Within MS1, a V_{Sn}^0 center (site 5 of 6) in Si7GeSn6 (Imm2) (28-atom cell) is found to have a calculated HOMO-LUMO gap of 0.000 eV. Within GGA-PBEsol, a Ga_{B} center in Hg2CuBSe4 (I-4) (1 in 5) is found to have a calculated HOMO-LUMO gap of 0.000 eV. Within r²SCAN0, an I_{S} center (site 2 of 2) in SnCdK2S4 (C2) (25% I) is found to have a calculated HOMO-LUMO gap of 1.560 eV, a net magnetic moment of the simulation cell (spin only) of 0.997 Bohr magnetons and a largest atomic spin magnetic moment of 0.287 Bohr magnetons. A V_{B}^0 center in SrBa2B2O6 (C2/m) (33-atom cell) was studied in HSE, where its calculated HOMO-LUMO gap equals 2.324 eV, its net magnetic moment of the simulation cell (spin only) equals 3 Bohr magnetons and its largest atomic spin magnetic moment equals 0.938 Bohr magnetons. Within LDA, N substituting for C in Ge2Si7C (Imm2) (1 in 5) is found to have a calculated HOMO-LUMO gap of 0.000 eV. A Va_{O}^0 center in VGeO4 (I-4) (30-atom cell) was studied in HSE, where its calculated HOMO-LUMO gap equals 1.250 eV, its net magnetic moment of the simulation cell (spin only) equals 5 Bohr magnetons and its largest atomic spin magnetic moment equals 0.885 Bohr magnetons. Hg7ZnAsTe7 (Cm) (far pair) was studied in GAM, where its calculated HOMO-LUMO gap equals 0.000 eV. Within OFR2, ordered Cd0.5Hg0.5S0.5Te0.5 (P3m1) is found to have a calculated HOMO-LUMO gap of 0.000 eV. O substituting for C (site 1 of 5) in SiC (P3m1) (1 in 35) was studied in DD-PBE0 (remark: doubtful), where its calculated HOMO-LUMO gap equals 0.840 eV. Within r²SCAN+rVV10, VMgO3 (Cmcm) is found to have a calculated HOMO-LUMO gap of 1.810 eV. Within GGA-PBEsol, a Cl_{As} center in SC16 gallium arsenide (1 in 16) is found to have a calculated HOMO-LUMO gap of 0.033 eV. Within optB88-vdW, Au substituting for Cu in chalcopyrite CuGaSe2 (I-42d) (1 in 10) is found to have a calculated HOMO-LUMO gap of 0.054 eV. Within GGA-PBEsol, a V_{As}^0 center (site 4 of 6) in Al2InAs3 (P1) (24-atom cell) is found to have a calculated HOMO-LUMO gap of 0.000 eV. An In_{Cd} center (site 4 of 4) in Hg2Cd4S3Se3 (Pmm2) (1 in 8) was studied in GGA-PBEsol, where its calculated HOMO-LUMO gap equals 0.000 eV. Within HSE, a V_{P}^0 center (site 2 of 2) in Ga7P2AsSb4 (R3m) (42-atom cell) is found to have a calculated HOMO-LUMO gap of 0.000 eV. Within M08-HX, a Sb_{S} center (site 3 of 5) in PtSn4S10 (P-3m1) (1 in 30) is found to have a calculated HOMO-LUMO gap of 0.000 eV. Within HSE, a Ti_{Sc} center in ordered Sc0.4In0.4Al0.2N (R-3m) (1 in 8) is found to have a calculated HOMO-LUMO gap of 0.000 eV. Within vdW-DF2, a V_{N}^0 center (site 6 of 8) in In2Zn3Ge3N8 (Pm) (32-atom cell) is found to have a calculated HOMO-LUMO gap of 0.000 eV. Te substituting for Br in Fr4ClBr3 (Pm-3m) (1 in 12) was studied in DD-r²SCANH, where its calculated HOMO-LUMO gap equals 3.313 eV, its net magnetic moment of the simulation cell (spin only) equals 1 Bohr magnetons and its largest atomic spin magnetic moment equals 0.581 Bohr magnetons. Within LDA, a V_{O}^0 center (site 1 of 3) in CrYO4F (C2/m) (28-atom cell) is found to have a calculated HOMO-LUMO gap of 0.327 eV. Sb substituting for Te (site 4 of 4) in HfSnTe4 (Cmc21) (1 in 24) was studied in rVV10, where its calculated HOMO-LUMO gap equals 0.000 eV. A Bi_{P} center (site 3 of 3) in ordered InP0.5As0.25Sb0.25 (Pmm2) (1 in 8) was studied in HSE (remark: doubtful), where its calculated HOMO-LUMO gap equals 0.132 eV. Within N12, As substituting for Si in BaSi2 (P4332) (1 in 16) is found to have a calculated HOMO-LUMO gap of 0.000 eV. Within HSE, a Bi_{Te} center (next to 2 Na and 3 Zr) in ZrCuNaTe3 (Pnma) (1 in 24) is found to have a calculated HOMO-LUMO gap of 0.000 eV.